Computed values

Formula, Case, Functional, Minimum Gd bond length at the lowest-energy domain-wall site [angstrom], net Bader charge of Gd at its preferred position at the wall [e], d_min(Gd) in the preferred domain [angstrom], QTAIM (Bader) net charge of Gd in its favored domain [e]
gadolinium substituting for aluminum at the 180-degree domain wall on (11-20) in wurtzite AlN, "IDB in the armchair configuration, defect charge q = 0, DW area of 107 Å² per defect", r2SCAN+rVV10, 2.18, 1.86, 2.18, 1.86
Gd substituting for Hf at the 180° domain wall on (010) in ferroelectric orthorhombic (Pca2_1) Hf0.5Zr0.5O2, "tetragonal pattern preserved, polar layers aligned, layered cation ordering alternating along c, charge state -1, defect at (0, 0, 0) in the nonpolar parent cell, one defect per 53 Å² of wall area", r2SCAN+rVV10, 2.23, 2.21, 2.18, 2.20